Simulation summary

- ordered K$_{0.5}$Li$_{0.5}$CdAs (space group P-3m1): r2SCAN meta-GGA net spin moment 0.0 μB/atom
- InHS2 (space group Pmn21): r2SCAN meta-GGA net spin moment 0.0 μB/atom
- potassium nickel(IV) periodate (space group P312): r²SCAN+U net spin moment 0.0 μB/atom
- Bi1 F4 K1 (space group R-3m): DFT (PBEsol) net spin moment 0.0 μB/atom
- Ag5 Al2 Cu1 (space group P4/mmm): r²SCAN+rVV10 net spin moment 0.0 μB/atom
- As1 S1 Sc2 (space group R-3m): r2SCAN meta-GGA net spin moment 0.0 μB/atom
- Cs2 Pb1 Se2 (space group Ibam): r2SCAN meta-GGA net spin moment 0.0 μB/atom
- Ca2 P2 Zn1 (space group Pmmn): r2SCAN meta-GGA net spin moment 0.0 μB/atom